Relaxed structures from a DFT study of PH3 adsorbed on bare GaSb(110)

They can include metastable forms and reference structures, such as a clean host or a free molecule. Learned potentials proposed many of the starting structures, and made any amorphous part.

A slab (Ga30H3PSb30), relaxed in r2SCAN+rVV10 with the first 24 atoms held:
64
Lattice="12.9496 0 0 0 12.209 0 0 0 26" pbc="T T F"
Sb 2.157 4.775 5.002
Sb 6.475 4.777 5
Sb 10.793 4.775 5.002
Sb 2.159 10.876 5
Sb 6.475 10.875 5.001
Sb 10.791 10.876 5
Ga 0 3.484 5.759
Ga 4.317 3.487 5.758
Ga 8.633 3.487 5.758
Ga 0 9.585 5.756
Ga 4.316 9.586 5.758
Ga 8.633 9.586 5.758
Sb 0 1.48 7.437
Sb 4.318 1.482 7.436
Sb 8.632 1.482 7.436
Ga 2.156 6.043 7.356
Ga 6.475 6.041 7.355
Ga 10.794 6.043 7.356
Sb 0 7.59 7.443
Sb 4.316 7.584 7.438
Sb 8.634 7.584 7.438
Ga 2.16 12.147 7.351
Ga 6.475 12.145 7.352
Ga 10.789 12.147 7.351
Ga 4.316 3.031 9.589
Ga 8.636 3.042 9.582
Ga 12.947 3.041 9.582
Sb 2.159 4.578 9.588
Sb 6.473 4.578 9.588
Sb 10.792 4.586 9.589
Ga 0.001 9.14 9.595
Ga 4.316 9.138 9.586
Ga 8.632 9.135 9.59
Sb 2.158 10.682 9.585
Sb 6.476 10.68 9.585
Sb 10.79 10.68 9.586
Sb 0.001 1.479 11.723
Sb 4.316 1.456 11.728
Sb 8.631 1.48 11.723
Sb 4.316 7.612 11.736
Ga 2.174 6.053 11.813
Ga 6.458 6.054 11.813
Ga 10.791 6.054 11.82
Sb 0.005 7.59 11.752
Sb 8.627 7.59 11.75
Ga 2.148 12.134 11.823
Ga 6.485 12.134 11.822
Ga 10.79 12.153 11.811
Ga 4.316 3.455 13.401
Ga 8.648 3.472 13.407
Ga 12.933 3.471 13.406
Ga 0.003 9.599 13.43
Ga 8.628 9.598 13.429
Ga 4.316 9.437 13.629
Sb 2.157 4.743 14.151
Sb 6.474 4.745 14.151
Sb 10.791 4.776 14.176
Sb 2.158 10.891 14.168
Sb 6.474 10.892 14.167
Sb 10.79 10.889 14.167
P 4.319 8.104 15.711
H 3.246 7.235 16.004
H 5.404 7.253 16.011
H 4.308 8.916 16.863

A slab (Ga30H3PSb30), relaxed in r2SCAN+rVV10 with the first 24 atoms held:
64
Lattice="12.9496 0 0 0 12.209 0 0 0 26" pbc="T T F"
Sb 2.157 4.775 5.002
Sb 6.475 4.777 5
Sb 10.793 4.775 5.002
Sb 2.159 10.876 5
Sb 6.475 10.875 5.001
Sb 10.791 10.876 5
Ga 0 3.484 5.759
Ga 4.317 3.487 5.758
Ga 8.633 3.487 5.758
Ga 0 9.585 5.756
Ga 4.316 9.586 5.758
Ga 8.633 9.586 5.758
Sb 0 1.48 7.437
Sb 4.318 1.482 7.436
Sb 8.632 1.482 7.436
Ga 2.156 6.043 7.356
Ga 6.475 6.041 7.355
Ga 10.794 6.043 7.356
Sb 0 7.59 7.443
Sb 4.316 7.584 7.438
Sb 8.634 7.584 7.438
Ga 2.16 12.147 7.351
Ga 6.475 12.145 7.352
Ga 10.789 12.147 7.351
Ga 0.003 3.041 9.582
Ga 4.314 3.041 9.583
Ga 8.634 3.03 9.59
Sb 2.159 4.585 9.589
Sb 6.477 4.578 9.588
Sb 10.791 4.577 9.587
Ga -0.001 9.14 9.594
Ga 4.318 9.136 9.59
Ga 8.633 9.138 9.586
Sb 2.16 10.68 9.586
Sb 6.474 10.68 9.585
Sb 10.792 10.682 9.585
Sb -0.001 1.48 11.724
Sb 4.32 1.479 11.724
Sb 8.633 1.456 11.729
Sb 4.323 7.589 11.749
Sb 8.634 7.612 11.735
Ga 2.159 6.053 11.821
Ga 6.492 6.053 11.813
Ga 10.776 6.053 11.812
Sb 12.944 7.59 11.751
Ga 6.466 12.132 11.823
Ga 10.802 12.135 11.822
Ga 2.16 12.153 11.811
Ga 0.015 3.473 13.408
Ga 4.3 3.471 13.408
Ga 8.632 3.455 13.401
Ga 4.322 9.596 13.429
Ga 12.948 9.598 13.429
Ga 8.638 9.437 13.627
Sb 6.473 4.744 14.151
Sb 10.79 4.745 14.151
Sb 2.158 4.776 14.176
Sb 2.16 10.889 14.166
Sb 6.478 10.887 14.167
Sb 10.794 10.893 14.166
P 8.657 8.108 15.713
H 7.614 7.199 15.993
H 9.77 7.301 16.031
H 8.599 8.922 16.863

A slab (Ga30H3PSb30), relaxed in r2SCAN+rVV10 with the first 24 atoms held:
64
Lattice="12.9496 0 0 0 12.209 0 0 0 26" pbc="T T F"
Sb 2.157 4.775 5.002
Sb 6.475 4.777 5
Sb 10.793 4.775 5.002
Sb 2.159 10.876 5
Sb 6.475 10.875 5.001
Sb 10.791 10.876 5
Ga 0 3.484 5.759
Ga 4.317 3.487 5.758
Ga 8.633 3.487 5.758
Ga 0 9.585 5.756
Ga 4.316 9.586 5.758
Ga 8.633 9.586 5.758
Sb 0 1.48 7.437
Sb 4.318 1.482 7.436
Sb 8.632 1.482 7.436
Ga 2.156 6.043 7.356
Ga 6.475 6.041 7.355
Ga 10.794 6.043 7.356
Sb 0 7.59 7.443
Sb 4.316 7.584 7.438
Sb 8.634 7.584 7.438
Ga 2.16 12.147 7.351
Ga 6.475 12.145 7.352
Ga 10.789 12.147 7.351
Ga 4.317 3.032 9.59
Ga 8.632 3.035 9.587
Ga 12.948 3.038 9.584
Sb 2.159 4.577 9.588
Sb 6.474 4.578 9.589
Sb 10.79 4.58 9.588
Ga 0.002 9.143 9.592
Ga 4.317 9.144 9.582
Ga 8.633 9.138 9.588
Sb 2.159 10.687 9.587
Sb 6.477 10.684 9.589
Sb 10.791 10.683 9.586
Sb -0.001 1.484 11.731
Sb 4.319 1.476 11.739
Sb 8.631 1.476 11.734
Sb 0.003 7.586 11.742
Sb 4.316 7.592 11.726
Sb 8.632 7.585 11.74
Ga 2.164 6.043 11.82
Ga 6.47 6.043 11.823
Ga 10.792 6.045 11.821
Ga 2.153 12.15 11.821
Ga 6.475 12.137 11.831
Ga 10.792 12.149 11.816
Ga 4.326 3.479 13.418
Ga 8.644 3.479 13.409
Ga 12.948 3.483 13.413
Ga 8.632 9.586 13.421
Ga 12.947 9.593 13.418
Ga 4.306 9.546 13.476
Sb 2.162 4.764 14.17
Sb 6.488 4.764 14.173
Sb 10.794 4.775 14.175
Sb 2.151 10.889 14.168
Sb 6.473 10.869 14.18
Sb 10.789 10.882 14.171
H 4.482 7.519 14.987
H 2.775 8.091 16.017
P 4.054 7.575 16.348
H 4.612 8.866 16.562
